DFT results

Formula; Symmetry; System; Theory; Remark; Surface energy [J/m²]
Sr7Zr(BO3)6; R-3, No. 148; (11-20) surface, terminated by O over a half-occupied layer of Sr and Sr; r2SCAN; -; 0.88
PbNb3S6; P63/mcm; (10-10) surface, ending in NbS2 over PbNbS2; r2SCAN; -; 1.15
BeGeN2; Pna21, No. 33; (100) surface, terminated by BeGeN2 over BeGeN2; r2SCAN; -; 2.20
BaAg2Ge2; I4/mmm, No. 139; (001) surface, terminated by a half-occupied layer of Ag over Ge; r2SCAN; -; 0.94
HfTa2P; Cmcm, No. 63; (130) surface, terminated by P over Hf; r2SCAN; -; 2.42
Ba2CoF6; I4/mmm, No. 139; (102) surface, terminated by a half-occupied layer of F over Ba; r2SCAN+U; -; 0.56
MnCuAs; Pnma; (100) surface, ending in Mn over Cu; r2SCAN; -; 0.88
Sr2SnS5; P21212; (041) surface, ending in S (out of SnS5) over Sr4S3, 2 S, SnS4 (out of SnS5) and Sn; r2SCAN; -; 0.39
ThCr2Si2-type PrCo2P2; -; (103) surface, terminated by Co over P; r2SCAN; -; 1.16
K2(H6TeO6)(SeO4); C2/c, No. 15; (10-1) surface, terminated by K over H; r2SCAN; -; 0.25
Zr6C3N2; C2/m, No. 12; (10-1) surface, terminated by Zr over Zr4C3N2; r2SCAN; -; 1.81
La4HfN5; I4, No. 79; (130) surface, terminated by N over La4HfN3; r2SCAN; -; 0.75
gamma-Cu3Sn; -; (111) surface, terminated by a half-occupied layer of Sn over Cu; r2SCAN; -; 1.11
Ag6MnF12; R-3, No. 148; (10-11) surface, terminated by F over Ag, F and Ag; r2SCAN; -; 0.35
Mg3BN3; P4/mmm, No. 123; (110) surface, terminated by Mg3BN3 over Mg3BN3; r2SCAN; -; 0.82
SrCuScTe2S; Cmcm, No. 63; (001) surface, terminated by a half-occupied layer of SrCuS over Te; r2SCAN; -; 0.47
B2 ScIr; Pm-3m, No. 221; (111) surface, terminated by a half-occupied layer of Ir over Sc; r2SCAN; -; 2.32
La2RhAl4Ge2; I4/mmm, No. 139; (001) surface, terminated by La over Ge; r2SCAN; -; 0.61
Ag2FeSnSe4; Pmn21; (110) surface, ending in Sn over Se; r2SCAN+rVV10; -; 0.44
VRh2Zn; Pmmm, No. 47; (011) surface, terminated by VZn over 2 Rh; r2SCAN; -; 2.14
SrAs2O6; P-31m; (10-10) surface, ending in half a plane of SrO2 over As; r2SCAN; -; 0.99
Ba7Al(BO3)6; R-3; (3-2-12) surface, ending in 2 O (out of 3 O) over O (out of 3 O) and B; r2SCAN; -; 0.60
Ba2VO4; P21/c, No. 14; (001) surface, terminated by Ba over O; r2SCAN+U; The ionisation energy lies outside the usual range, so it may be wrong; 0.59
InSb2S4Cl; C2/m, No. 12; (10-1) surface, terminated by SCl over Sb; r2SCAN+rVV10; -; 0.23